crystal  system  functional  remark  energy relative to the H adatom [eV]
interstitial hydrogen just below the Al/Ir-terminated (110) surface of IrAl  5 H adatoms per cell (9.8 nm⁻²), the most weakly bound one moved to its preferred subsurface site no deeper than 2.15 Å while the rest remain adsorbed  r2SCAN+rVV10 on rescaled rev-vdW-DF2 geometries  the same calculation in rev-vdW-DF2 missed its lab check on pure metals  1.37